Computed values

Calculations on Li3LaCSe (P3m1, no. 156) with DFT (PBE) yield a mh* (harmonic average over directions) of 1.120 m_0, an arithmetic mean of the Voigt and Reuss shear moduli of 38.31 GPa, a Hill Young's modulus EH of 92.06 GPa, a second-order elastic constant C11 of 111.1 GPa and a second-order elastic constant C12 of 27.01 GPa.

With r2SCAN meta-GGA, we obtain for an atomically thin sheet of ZrTiSn2S4Se4 (remark: doubtful) an electron work function of 6.13 eV.

With PET-OMAD-S (machine-learned potential), we obtain for GaAl2As2Sb (Cm) a lowest zone-center optical phonon frequency (negative if imaginary) of 69.78 cm⁻¹.

Calculations on the (001) facet of Mg2ZnO3 (I4/mmm, no. 139) (6.3 Å film) with DFT-LDA yield an ionization energy of 4.70 eV.

Calculations on the (100) facet of ordered Zr0.25Ti0.75O2 (Cmmm, no. 65) (9.7 Å film) with DFT (PBE) yield an ionization energy of 7.24 eV.

Calculations on the (100) facet of NaSn2 (Fmmm, no. 69) (11.6 Å film) with DFT (PBE) yield a computed band gap of 0.00 eV.

With PW91, we obtain for neutral hydrogen at an interstitial site (H(i)) in K4PtGeF12 (P-3m1, no. 164) (36-atom cell, from the pure elements) (remark: doubtful: it includes the strain energy of another functional's geometry) an E_f of 0.40 eV.

With PBE+D3(BJ), we obtain for Cd2Zn4Se3Te3 (P3m1, no. 156) (remark: doubtful: it includes the strain energy of another functional's geometry) a heat of formation of -0.45 eV per atom.

Calculations on the (100) facet of TaZrCu (I4mm, no. 107) (7.2 Å film) with DFT (PBE) yield an electron work function of 3.42 eV.

With DFT-LDA, we obtain for Hg4Se3S (P-43m) a density ρ of 8.141 g/cm3, a mean NN distance of 2.575 angstrom, a lattice constant a of 6.023 angstrom, an average bond length from Se to its 4 closest atoms of 2.631 angstrom and an average bond length from S to its 4 closest atoms of 2.542 angstrom.

Calculations on the (100) surface of In2SeS (Pmn21) (4.0 Å film) with DFT (PBEsol) yield a mean NN distance of 2.585 angstrom, a film thickness measured between the outermost atomic centers of 3.232 angstrom and a minimum interatomic distance of 2.514 angstrom.

Calculations on LaB2 (Fmmm, no. 69) with r2SCAN meta-GGA yield a lattice constant a of 5.763 angstrom, a lattice parameter b of 5.754 angstrom, a c lattice constant of 7.004 angstrom, a density ρ of 4.591 g/cm3, a mean NN distance of 1.932 angstrom and a mean B NN distance of 1.530 angstrom.

With rev-vdW-DF2, we obtain for an atomically thin sheet of plumbous bromide (R-3m, no. 166) (1 layer) a cleavage energy Ecl of 0.17 J m⁻².

Calculations on Ti4Pt3NiSi8 (Pm, no. 6) with r2SCAN meta-GGA yield an electronic density of states near the Fermi level (within about 0.4 eV) of 0.525 states/eV per atom.

With DFT (PBE), we obtain for the (0001) facet of hcp lutecium (16.1 Å film) an electronic density of states near the Fermi level (within about 0.2 eV) of 1.998 states/eV per atom.

With HSE06 hybrid DFT, we obtain for a neutral selenium vacancy (VSe) in a sheet of BiSbSeTe2 (35-atom cell) (remark: doubtful) an ionization energy of 4.88 eV.